First-principles data

Compound	Symmetry	System	Method	Remark	Result	experiment
trigonal PbSnSi2Te6	#149	-	rVV10	-	density of states N(E) averaged over approximately EF ± 0.2 eV 0.473 states/eV per atom	-
cubic MgSr3O	#221	-	vdW-DF	-	enthalpy of formation -1.28 eV atom⁻¹	-
Cs2HfCl4Br2	C2/m	+2% biaxial strain in the (100) plane	optB88-vdW	-	cell volume per atom 32.9 A^3/atom	-
tetragonal Au3Rh2	#139	-	r2SCAN	-	cell volume per atom 16.1 A^3/atom	-
tetragonal La2Pd2PBiO2	#99	-	r2SCAN	-	cell volume per atom 19.8 A^3/atom	-
monoclinic WYMgCaO6	#8	-	r2SCAN	without LO-TO splitting	maximum zone-center phonon frequency (no LO-TO splitting) 773 1/cm	-
Zn5S4Te	I-4	-	LDA	-	bulk elastic modulus 79 GPa	-
tetragonal ordered Hf1.5Zr1.5Rh2Cu	#139	-	LDA (VWN)	doubtful: it includes the strain energy of another functional's geometry	E_mix (ref. Hf3Rh2Cu and Zr3Rh2Cu, both P4/mmm) 0.425 meV/atom	-
Mg2NiAg	Fm-3m	-	MACE-MPA-0 (machine-learned potential)	-	bulk elastic modulus 69 GPa	-
orthorhombic Mo3ZrCN	#44	-	SCAN	doubtful: it includes the strain energy of another functional's geometry	enthalpy of formation -0.42 eV atom⁻¹	-
triclinic ordered Si0.5Ge1.5N2O	#1	-	r2SCAN+D3(BJ)-ATM	-	hole effective mass mh* harmonically averaged over directions 1.645 m_0; Γ-point frequency of the computational cell's topmost phonon branch 964.1 1/cm; E_mix (ref. Ge2N2O and Si2N2O, both Cc) -4.273 meV/atom	-
In4SeS3	Cm	-	M06-SX	-	calculated band-gap energy 1.66 eV	-
monoclinic ordered Mg0.25Zn0.75Te	#6	-	PBEsol	doubtful	static εr 10.4	-
orthorhombic CuLuBaSe3	#63	-	HSE06	-	lowest Γ-point phonon frequency excluding acoustic modes (imaginary reported as negative) 45.94 1/cm	-
Cu2CdSnSe3Te	Cm	-1.5% biaxial strain in the (010) plane, other dimensions held	BEEF-vdW	-	E(ε) − E(0) 4.378 meV/atom; mean in-plane stress σ∥ (positive = tensile) -1.689 GPa	-
tetragonal ordered Cs1.5Rb0.5Te	#115	ε_biax = -1.5% in the (001) plane	HSE06	-	calculated band-gap energy 2.53 eV	-
tetragonal In3HfSc2	#123	-	r2SCAN	doubtful: the cells may be in different spin or electronic states, so their differences needn't come from the stated change	unit-cell edge length c 13.09 Å	-
monoclinic Ga2Se3 (gallium(III) selenide)	#12	-	r2SCAN+D3(BJ)	-	calculated band-gap energy 1.59 eV	Ga2Se3 (phase not stated): band gap 1.98 eV
γ-triphosphorus pentanitride	#44	-3% axial strain in the [100] direction	PBEsol	-	E(ε) − E(0) 23.38 meV/atom; uniaxial stress σ (positive in tension) -27.23 GPa	-
monoclinic CuInTe2 (copper indium telluride)	#8	-	BEEF-vdW	-	density of states N(E) averaged over approximately EF ± 0.4 eV 0.185 states/eV per atom	-
rhombohedral ordered Hg0.4Zn0.6S0.8Se0.2	#160	-	PBEsol	-	cell volume per atom 22.2 A^3/atom	-
tetragonal ordered Ta0.5Nb2.5In	#139	-	r2SCAN	without LO-TO splitting	maximum zone-center phonon frequency (no LO-TO splitting) 234 1/cm	-
trigonal SnVS2Se2	#164	-	BEEF-vdW	-	net magnetization 0.17 μB per atom	-
cubic Cu4PtNb	#216	-	r2SCAN+SOC	-	enthalpy of formation -0.19 eV atom⁻¹	-
tetragonal YGeTe	#129	-	LDA	-	density of states N(E) averaged over approximately EF ± 0.2 eV 0.513 states/eV per atom	-
K2NaAuO	P4/mmm	-	PBEsol+D3	-	hole effective mass mh* harmonically averaged over directions 1.371 m_0	-
Y2Rh4Ga3BC2	Amm2	-	PBEsol	doubtful: the cell and its end members may not have kept one structure	E_mix (ref. YRh2B2C and YRh2Ga2C, both I4/mmm) 55.15 meV/atom	-
TaO2H	R3m	-	rVV10	-	cell volume per atom 10.0 A^3/atom	-
rhombohedral SnMgPb2Te4	#160	(11-20) biaxial strain, ε∥ = +2%, ε⊥ = 0	CHGNet 0.3.0 (machine-learned potential)	without LO-TO splitting	maximum zone-center phonon frequency (no LO-TO splitting) 142 1/cm	-
cubic InCuAgSc	#216	ε_biax = -1% in the (001) plane	PET-OMat-S (machine-learned potential)	-	E(ε) − E(0) 0.721 meV/atom; mean in-plane stress σ∥ (positive = tensile) -0.620 GPa	-
monoclinic Li2SrGeS2Se2	#5	ε_biax = -2% in the (001) plane	r2SCAN	-	cell volume per atom 22.1 A^3/atom	-
orthorhombic ordered Zr0.25Hf0.75C	#47	-	HSEsol	-	cell volume per atom 12.4 A^3/atom	-